Computed values

Crystal & Space group & System & Functional & Remark & Result \\
\hline
Cs2LaBiS4 & No. 10 & - & DFT-PBEsol & - & lowest optical phonon at the zone centre (negative if imaginary) 32.16 cm⁻¹; mean electronic relative permittivity 6.180; long-wavelength refractive index (mean over directions) 2.486 \\
CsK4CuO2S & No. 123 & lattice parameters set to RbK4CuO2S values & HISS+SOC & - & lowest optical phonon at the zone centre (negative if imaginary) 48.38 cm⁻¹ \\
PtAl4Si & R-3m & - & DFT-PBEsol & - & density of states within about 0.2 eV of the Fermi level 0.307 states/eV per atom; shear modulus (Hill average) 42.92 GPa; Young's modulus (Hill average) 113.5 GPa; elastic constant C11 164.5 GPa; elastic constant C12 99.18 GPa; elastic constant C13 61.60 GPa \\
Cu2Ag5 & No. 12 & - & DFT (r2SCAN) & - & mean distance from the Cu site to its 12 nearest neighbours 2.788 Å \\
Sr2ScRuO6 & No. 225 & - & WC & not the ground state; doubtful: it includes the strain energy of another functional's geometry & formation energy -2.78 eV/atom \\
YGdAl4 & No. 216 & - & PBEsol+SOC & - & magnetic moment 1.25 μB/atom \\
ordered K2Te0.5Se0.5 & No. 123 & - & DFT (r2SCAN) & without LO-TO splitting & highest zone-center phonon 146 cm-1 \\
Pd2In3 & No. 164 & - & PET-OMat-S (machine-learned potential) & without LO-TO splitting & highest zone-center phonon 169 cm-1 \\
Ti2PtN & No. 166 & - & DFT (r2SCAN) & - & volume 12.7 Å³/atom \\
Mg2LaCdP3 & P63/mmc & - & PET-MAD-S 1.6 (machine-learned potential) & - & elastic constant C44 27.42 GPa; Poisson's ratio (Hill average) 0.256; longitudinal speed of sound in a polycrystal 5.192 km/s; transverse speed of sound in a polycrystal 2.974 km/s; elastic Debye temperature 341.0 K \\
TiNbAu & No. 129 & at 8 gigapascals & DFT-PBEsol & without LO-TO splitting & highest zone-center phonon 265 cm-1 \\
RuPt2CuAl2 & P-4m2 & - & r2SCAN+SOC & - & formation energy -0.29 eV/atom \\
In3GaTeS3 & No. 6 & biaxial ε∥ = +1%, (001) plane & DFT (r2SCAN) & - & lattice constant a 4.946 Å; lattice constant b 4.043 Å; lattice constant c 10.65 Å; density 4.977 g/cm³; mean distance to the nearest neighbour 2.514 Å; shortest distance from Ga to its first shell of neighbours 2.326 Å \\
ordered Mg0.5Zn0.5O & No. 160 & biaxial ε∥ = +1%, (0001) plane & DFT-PBEsol & - & strain normal to the (0001) plane -0.747 % \\
Cs2HgGeSe4 & I-42m & - & HSE12 & - & volume 33.5 Å³/atom \\
GaBr2I & C2/m & - & DFT (LDA) & - & electron effective mass 0.39 m_e \\